Computed values

We ran SCAN on NaPt2Se3 [R-3m] and found that its mean electron mass is 0.31 m_e.

When In2HfBr6 [C2/m] is calculated with PBEsol (remark: doubtful), the mean electron mass is 1.27 m_e.

When AgCaYF<sub>6</sub> [P3] is calculated with PBEsol, the mean electron mass is 0.65 m_e.

We ran r2SCAN+D3(BJ)-ATM on Mg<sub>2</sub>Ge<sub>3</sub>O<sub>8</sub> [C2/m] and found that its mean electron mass is 0.34 m_e.

When InAlGaP<sub>3</sub> [Cc] is calculated with LDA (remark: doubtful), the mean electron mass is 0.36 m_e.

When MgHgO<sub>2</sub> [R-3m] is calculated with MS0, the mean electron mass is 0.41 m_e.

When Mg<sub>3</sub>HgO<sub>4</sub> [P3m1] is calculated with PBEsol (remark: doubtful: the gap is so narrow that the bands may be inverted), the mean electron mass is 0.20 m_e.

When rubidium dibromoiodide (RbIBr<sub>2</sub>) [P6<sub>3</sub>/mmc] is calculated with r²SCAN, the mean electron mass is 0.89 m_e.

We ran LDA on Li<sub>2</sub>SiN<sub>2</sub> [I4/mmm] and found that its mean electron mass is 0.33 m_e.

When RuInNaH6 [P312, trigonal] is calculated with r²SCAN, the mean electron mass is 0.63 m_e.

When In<sub>2</sub>PbBr<sub>6</sub> [R3] is calculated with rVV10, the mean electron mass is 0.41 m_e.

When scandium tantalate (ScTaO<sub>4</sub>) [C2/m] is calculated with HSE06, the mean electron mass is 0.91 m_e.

We ran HISS on Ga<sub>4</sub>BP<sub>5</sub> [I-4] and found that its mean electron mass is 0.31 m_e.

When AsSCl [P2<sub>1</sub>/m] is calculated with vdW-DF3-opt1 (remark: doubtful), the mean electron mass is 0.54 m_e.

We ran PBEsol on InGa5P5As [P3m1] and found that its mean electron mass is 0.13 m_e.

When Al4S2Te3Se [P1] is calculated with SCAN+rVV10, the mean electron mass is 0.38 m_e.

We ran SG4 on Mg2GeZnO4 [Pmm2] and found that its mean electron mass is 0.38 m_e.

When Ti<sub>2</sub>Rh<sub>2</sub>BiAs [P-4m2] is calculated with MGGAC (remark: doubtful), the mean electron mass is 0.71 m_e.

When Ba<sub>2</sub>SrSO<sub>6</sub> [Fm-3m] is calculated with TASK, the mean electron mass is 0.68 m_e.

We ran WC on SnSbO<sub>2</sub>I [I4mm] and found that its mean electron mass is 0.28 m_e.

When barium thioaluminate (BaAl<sub>2</sub>S<sub>4</sub>) [I422] is calculated with LMBJ (remark: doubtful), the mean electron mass is 0.65 m_e.

We ran HSE06 on Na<sub>2</sub>SnGeI<sub>6</sub> [R3] (remark: doubtful) and found that its mean electron mass is 0.52 m_e.

We ran r²SCAN on Cs<sub>2</sub>WO<sub>2</sub>S<sub>2</sub> [C2/c] and found that its mean electron mass is 1.57 m_e.

When ScAgCr2O8 [I-4m2] is calculated with PBEsol, the mean electron mass is 1.29 m_e.